Simulation summary

| Formula | Space group | Method | Result |
|---|---|---|---|
| orthorhombic Mg8Au3Sn2 | #65 | r2SCAN | 5d orbital population per Au atom (occupied states) 9.8; centre of gravity of the occupied Au 5d states with respect to the Fermi energy -5.09 eV; 5s orbital population per Sn atom (occupied states) 1.8; centre of gravity of the occupied Sn 5s states with respect to the Fermi energy -7.49 eV; 5p orbital population per Sn atom (occupied states) 4.4; centre of gravity of the occupied Sn 5p states with respect to the Fermi energy -2.18 eV |
| Gd2W2O9 | P-1 | r2SCAN | 2p orbital population per O atom (occupied states) 4.8; oxygen 2p band centre (filled states only, valence band top at zero) -2.38 eV |